DFT results

* monoclinic CsI<sub>2</sub>KO<sub>12</sub>Ti<sub>2</sub> (C2): r²SCAN mean separation ⟨d⟩ between cesium and its 6 closest neighbors 2.957 Å, mean separation ⟨d⟩ between potassium and its 6 closest neighbors 2.920 Å
* triclinic CsInKO<sub>4</sub>Sc (P-1): HSE06 mean separation ⟨d⟩ between cesium and its 6 closest neighbors 2.894 Å
* CsK2InF4 (Cm): r²SCAN mean separation ⟨d⟩ between cesium and its 6 closest neighbors 2.905 Å, mean separation ⟨d⟩ between potassium and its 6 closest neighbors 2.893 Å